Calculated properties

With DFT (r2SCAN), we obtain for orthorhombic FeMn5V6 in Immm, orthorhombic a shortest V–Fe bond length of 2.57 Å and a shortest V–Mn bond length of 2.58 Å.
Calculations on cubic ZnNi6La12 in Im-3, cubic with DFT (r2SCAN) yield a smallest nickel–nickel separation d_min of 2.57 Å, a shortest La–Ni bond length of 2.74 Å and a shortest La–Zn bond length of 3.65 Å.
Calculations on orthorhombic Ga2Pt3Ni3 in Pmmm, orthorhombic with DFT (r2SCAN) yield a smallest nickel–nickel separation d_min of 2.59 Å, a shortest Pt–Ga bond length of 2.59 Å and a shortest Ni–Pt bond length of 2.60 Å.
Calculations on rhombohedral AgPt8Ca3 in R3m, rhombohedral with DFT (r2SCAN) yield a smallest platinum–platinum separation d_min of 2.68 Å, a shortest Ca–Pt bond length of 3.05 Å and a shortest Pt–Ag bond length of 3.09 Å.
With DFT (r2SCAN), we obtain for hexagonal RhLa2Ge3 in P6/mmm, hexagonal a shortest Rh–Ge bond length of 2.44 Å and a shortest La–Ge bond length of 3.27 Å.
With DFT (r2SCAN), we obtain for rhombohedral RuCr2N in R3m, rhombohedral a shortest Cr–N bond length of 1.98 Å and a shortest Cr–Ru bond length of 2.61 Å.
Calculations on SrBi3 in Immm with r²SCAN+rVV10 yield a smallest bismuth–bismuth separation d_min of 3.34 Å and a shortest Sr–Bi bond length of 3.43 Å.
Calculations on monoclinic PuLiCsBr5 in C2/c, monoclinic with r²SCAN+U yield a shortest Li–Br bond length of 2.55 Å, a shortest Pu–Br bond length of 2.88 Å and a shortest Cs–Br bond length of 3.55 Å.
Calculations on Ca2Ru2Si2B in C2/m with DFT (r2SCAN) yield a shortest Ru–B bond length of 1.93 Å, a shortest Ru–Si bond length of 2.38 Å and a shortest Ca–B bond length of 2.76 Å.
With r²SCAN+U, we obtain for monoclinic CuBiTeO6 in P2/c, monoclinic a shortest Cu–O bond length of 1.87 Å, a shortest Te–O bond length of 1.88 Å and a shortest Bi–O bond length of 2.05 Å.
With DFT (r2SCAN), we obtain for monoclinic FrNbAs2O8 in C2/m, monoclinic a shortest As–O bond length of 1.63 Å, a shortest Nb–O bond length of 1.95 Å and a shortest Fr–O bond length of 3.20 Å.
With DFT (r2SCAN), we obtain for tetragonal PmCmV2O8 in I-4m2, tetragonal a shortest V–O bond length of 1.71 Å, a nearest-neighbour distance d(Cm–O) of 2.39 Å and a shortest Pm–O bond length of 2.39 Å.
Calculations on RbBaGaTe3 in Cmcm with r²SCAN+rVV10 yield a shortest Ga–Te bond length of 2.58 Å, a shortest Ba–Te bond length of 3.43 Å and a shortest Rb–Te bond length of 3.66 Å.
With DFT (r2SCAN), we obtain for monoclinic RhNb8Ti2 in C2/m, monoclinic a smallest niobium–niobium separation d_min of 2.77 Å, a shortest Nb–Rh bond length of 2.78 Å and a shortest Ti–Nb bond length of 2.81 Å.
Calculations on tetragonal Pa2SrCl11 in I4/mcm, tetragonal with r²SCAN+rVV10 yield a shortest Pa–Cl bond length of 2.46 Å and a shortest Sr–Cl bond length of 3.06 Å.
With r²SCAN+rVV10, we obtain for orthorhombic PtRb2P2 in Cmcm, orthorhombic a smallest phosphorus–phosphorus separation d_min of 2.18 Å, a shortest Pt–P bond length of 2.40 Å, a shortest Rb–Pt bond length of 3.38 Å and a shortest Rb–P bond length of 3.40 Å.
With r²SCAN+rVV10, we obtain for monoclinic RbHC4O4Cl6 in C2/c, monoclinic a shortest H–O bond length of 1.21 Å, a shortest C–O bond length of 1.22 Å, a smallest carbon–carbon separation d_min of 1.57 Å, a shortest C–Cl bond length of 1.77 Å and a shortest Rb–O bond length of 2.88 Å.
Calculations on monoclinic FeLi3O2F2 in P2/c, monoclinic with r²SCAN+U yield a shortest Fe–O bond length of 1.95 Å, a shortest Li–F bond length of 2.02 Å and a shortest Li–O bond length of 2.03 Å.
With DFT (r2SCAN), we obtain for Ca6Ag2AuN in P21/c a shortest Ca–N bond length of 2.43 Å, a shortest Ca–Au bond length of 2.91 Å and a shortest Ca–Ag bond length of 3.06 Å.
With DFT (r2SCAN), we obtain for NiRhZn in P-3m1 a shortest Rh–Zn bond length of 2.51 Å, a smallest nickel–nickel separation d_min of 2.53 Å and a shortest Ni–Zn bond length of 2.53 Å.
With DFT (r2SCAN), we obtain for InTiSe2 in P-6m2 a shortest Ti–Se bond length of 2.56 Å and a shortest In–Se bond length of 2.97 Å.
Calculations on orthorhombic Tl4AtCl3 in Cmmm, orthorhombic with r²SCAN+rVV10 yield a shortest Tl–Cl bond length of 3.12 Å and a shortest Tl–At bond length of 3.43 Å.
With DFT (r2SCAN), we obtain for orthorhombic ZnTi3N in Cmcm, orthorhombic a shortest Ti–N bond length of 2.06 Å and a shortest Ti–Zn bond length of 2.68 Å.
Calculations on tetragonal InTl9Te6 in I4/m, tetragonal with r²SCAN+rVV10 yield a shortest In–Te bond length of 2.97 Å and a shortest Tl–Te bond length of 3.17 Å.